First-principles data

Cs single atom on defective free-standing 1H-MoSe2 monolayer with one missing Mo atom, adsorption site, 80-atom periodic sheet / r2SCAN+rVV10 / HOMO energy referenced to vacuum at the atom-bearing face: -4.20 eV / bottom empty electronic level, measured from the vacuum level on the side where the atom sits: -3.78 eV
additional iridium atom in the amorphous Ga2O3 matrix, charge state 0, averaged over the lowest-energy site in each cell / DD-PBE0 on r2SCAN geometries (remark: not checked against measurements; a learned potential made the glass; charge or spin leaves the guest in some cells; an electronic state is unsure) / solution energy relative to an isolated Ir atom: -3.21 eV